DFT results

DFT (r2SCAN) gives a neutral Ni antisite on the Ru site (Ni_Ru) in rhombohedral Ni3RuSi4 in No. 146 (vs. pure elements, 32 atoms/cell) a defect formation enthalpy ΔH_f of 1.01 eV. DFT (PBEsol) gives a neutral Fe vacancy in FeCo3 in R-3m (36-atom cell) a density of states within about 0.4 eV of the Fermi energy of 1.188 states/eV per atom, a spin polarization around the Fermi energy of -47.29 % and a maximum spin magnetic moment on a single atom of 2.490 Bohr magnetons. DFT (PBEsol) predicts that monoclinic BaCa4P4Sr in No. 12 (remark: doubtful: it relaxed to a cell whose proportions differ from the given one's by over 8%) has a formation energy of -1.14 eV/atom. DFT (PBEsol) gives Cs-site Rb (Rb_Cs) in tetragonal As3CsZn4 in No. 123 (substitution level 1/4) a density of states within about 0.4 eV of the Fermi energy of 0.083 states/eV per atom. HSE12s predicts that a (110) slab of orthorhombic Ag2BiSbSe4 in No. 74 (11.4 Å slab) has a calculated band gap of 1.27 eV. hybrid DFT (HSE06) gives Lu-site Nb (Nb_Lu) in M'-LuO4Ta (substitution level 1/4) (remark: doubtful: it includes the strain energy of another functional's geometry) an energy of substitution of 4.43 eV. HISS predicts that the (10-10) surface of Ti6N2O in P-31m (13.4 Å film) has a density of states within about 0.2 eV of the Fermi energy of 0.334 states/eV per atom. OFR2 gives Bi substituting for Ir in A15 Cr3Ir (1 in 8) a density of states within about 0.4 eV of the Fermi energy of 1.288 states/eV per atom. hybrid DFT (HSE06) gives rhombohedral Ba3OS4Si in No. 160 a crystallographic density D_x of 3.855 g/cc, a nearest-neighbor distance averaged over all atoms of 2.344 Å, a cell length a of 9.230 Å, a unit-cell edge length c of 10.23 Å, a nearest-neighbor distance averaged over O atoms of 1.625 Å and a nearest-neighbor distance averaged over S atoms of 2.381 Å. PBEsol+DMFT predicts that tetragonal NNbTaZr in No. 99 has a maximum long-time d-shell magnetic moment in the paramagnetic phase of 0.126 Bohr magnetons, a maximum instantaneous local moment of a d shell of 1.733 Bohr magnetons and a quasiparticle mass renormalisation of 1.053. vdW-DF-cx gives rhombohedral CaMo6S8 in No. 148 a density of states within about 0.4 eV of the Fermi energy of 0.529 states/eV per atom. DFT (r2SCAN) gives La4IrSe2S in P2/m a cell length a of 7.488 Å, a b of 4.187 Å and a unit-cell edge length c of 7.580 Å. DFT (PBEsol) gives a neutral vacant Nb site (Va_Nb) in tetragonal Al2NbRu3 in No. 123 (vs. pure elements, 24 atoms/cell) (remark: doubtful) a defect formation enthalpy ΔH_f of 4.22 eV. r²SCAN+SOC predicts that a (100) slab of orthorhombic BiLaTe in No. 62 (8.0 Å slab) has a surface energy γ of 0.92 J/m². DFT (PBEsol) gives a neutral Mg-on-Y antisite in MgY2Cu2 in P4/mbm (30-atom cell, from the pure elements) a defect formation enthalpy ΔH_f of 0.59 eV. DFT (PBEsol) predicts that Co-site Ni (Ni_Co) in L21 AlCo2Mn (25% Ni-doped) has a density of states within about 0.4 eV of the Fermi energy of 0.514 states/eV per atom, a spin polarization around the Fermi energy of 44.72 %, a net spin magnetization integrated over the cell of 8.952 Bohr magnetons and a maximum spin magnetic moment on a single atom of 2.837 Bohr magnetons.